| crystal | system | functional | remark | result |
|---|---|---|---|---|
| α-cristobalite SiO₂(101) with a single-silanol surface concentration of 4.9 × 10¹⁴ cm⁻² | reaction O-WF5* + H → O-WF4* + HF (ligand's removal by a hydrogen atom; following O-H* + WF6 → O-WF5* + HF; the grafted W is bonded to one O of the surface), 1.63 nm² cell | r2SCAN+rVV10 | - | post-reaction HOMO level of the slab relative to E_vac (any gaseous by-product removed) -5.38 eV; vacuum-aligned lowest empty level of the slab after reaction and purge of any gaseous product -4.40 eV; shift in the cell's dipole toward the vacuum after the step and purge of any gaseous product, referenced to the pre-step surface -0.34 e Å |
| Si(111), with one H on each top Si atom | etch step (*Si)Si(OH)3 + H2O2(g) → *Si(OH) + Si(OH)4(g) (H2O2 breaking the last Si-Si back bond; once the site has reacted with 2 H2O), 1.15 nm² cell | r2SCAN+rVV10 | its k-points omit Γ, so the gap may be too wide | E_HOMO (slab, before reaction, vs. vacuum) -4.87 eV; slab conduction band minimum (CBM) including surface states, relative to vacuum, before reaction -3.36 eV |